compound  case  method  remark  ⁶⁹Ga isotropic hyperfine coupling [MHz]  ⁶⁹Ga anisotropic hyperfine parameter b (A∥ = a + 2b) [MHz]
α-GaN  point defect Cr_Ga, charge 0, spin 3/2, about C1 symmetry, nucleus: Ga with 4 N at 1.95 Å, 3.2 Å from the atom with the most spin  DD-PBE0 on HSE06 geometries  the isotropic part lacks core polarization  27.6  1.29
β-Ga₂O₃  F_O–V_Ga pair, charge +1, spin 3/2, on the Ga site with 4 O at a mean 1.84 Å and the O site with 3 Ga at a mean 1.91 Å, about Cs symmetry, nucleus: Ga with 6 O at 1.91 to 2.12 Å, 4.51 Å from the atom with the most spin  HSE06  the ground state is unsure; the isotropic part lacks core polarization  -27.1  0.43